Calculated properties

bare Mo(110) slab, surface Mo atom (bonded to H and 10 Mo; level with the adsorbate-free surface's top heavy atom; one of 3 alike) beside reacted trisilylamine (split into H7NSi3 (on Mo) and 2 × H (on Mo)), coverage 0.89 per nm²; RPBE ΔSCF on r2SCAN+rVV10 geometries (remark: its lab check passed, but had no case like this; other products may be lower); Mo 3d5/2 XPS peak position on a Fermi-referenced binding-energy scale calibrated with one measured line 227.71 eV; ΔBE(Mo 3d5/2) vs. the substrate peak -0.18 eV
amorphous In-Ga-Zn oxide (In:Ga:Zn = 4:1:1), O atom (bonded to 3 In and 1 Zn; 3.30 Å from the defect) at an O vacancy holding one H (charge +1; as H on metal; the missing O was bonded to 2 In and 2 Ga; nearest metals Ga at 1.8 Å, Ga at 2.0 Å, In at 2.3 Å, In at 2.4 Å and Ga at 3.4 Å); r²SCAN (remark: not checked against measurements; a learned potential made the glass; without the cell's charged background, about 0.2 eV higher per unit of positive charge; with the core hole its sign may differ); ΔE_B(O 1s, initial state) with respect to the pristine-film O average 0.84 eV; initial-state chemical shift of the O 1s XPS binding energy from the same atom's defect-free value 0.17 eV
the reaction CH3CH2CH2* → CH3CH2CH* + H* on Al-terminated Al3Ti(110); rev-vdW-DF2 (remark: not checked against measurements); ΔE_rxn (species adsorbed separately) 0.20 eV
an isolated pair of neutral H and Hf atoms, lowest electronic state found, relative to the separate atoms; scalar-relativistic CCSD(T) (remark: not checked against measurements; lacks spin-orbit coupling, which matters here); pair potential V(r) at r = 1 Å 8.499 eV; pair potential V(r) at r = 1.1 Å 4.458 eV; pair potential V(r) at r = 1.2 Å 1.770 eV; pair potential V(r) at r = 1.3 Å -0.030 eV; pair potential V(r) at r = 1.4 Å -1.213 eV
Rh3In2S2 (space group R-3m), r2SCAN structure; r2SCAN with spin–orbit coupling; mean Fermi velocity v_F 3.79 ×10⁵ m/s
bare Ir(111) slab, surface Ir atom (bonded to 9 Ir, and to O of the adsorbate; 0.1 Å above the adsorbate-free surface's top heavy atom) beside reacted HCHO (split into CHO (on Ir) and H (on Ir)), coverage 0.98 per nm²; r2SCAN+rVV10 (remark: other products may be lower); shortest Ir-Ir bond distance 2.68 Å; largest bonded Ir–Ir distance 2.78 Å; bond length between surface Ir and adsorbate O 2.14 Å
a shorted capacitor of polar (Pca21) Hf0.5Zr0.5O2 (001) between W(110) electrodes, 8 cation planes thick, ordered alloy, bcc W strained to fit the film, abrupt single-domain model, polarization counted from cubic fluorite, with Ta in place of all the outermost cations and 1/2 O added for each outermost cation at its top interface, polarized toward the top interface, at the interface that the polarization points away from; r2SCAN+rVV10 (remark: not checked against measurements); interlayer spacing between the last cation layer of the film and the first electrode layer 2.78 Å; vertical buckling in the electrode's terminating layer at the interface 0.23 Å; Bader charge per unit area of the electrode half nearer the interface 3.14 e/nm²; mean O Bader charge (outermost O sites of the film) -1.26 e; furthest extent of the film's oxygen beyond its last cation layer towards the electrode 1.48 Å
amorphous Si3N4 with surface densities of 4.3 NH2 and 4.3 NH per nm², reaction N-H* + TiI4 → N-TiI3* + HI, 1.16 nm² cell, gas at 10 Pa; transition-state theory on rev-vdW-DF2//r2SCAN+rVV10 (remark: not checked against measurements; its edge-sharing tetrahedra may be unusually reactive; one patch of a glass that a learned potential made; other bonds change too; the adsorbed by-product has given its proton to another atom; the slab has a lower form); Arrhenius desorption energy E_des of the gaseous product, T = 250 °C 0.75 eV; log10 of the desorption rate constant of the gaseous product in s⁻¹ at 250 °C 8.6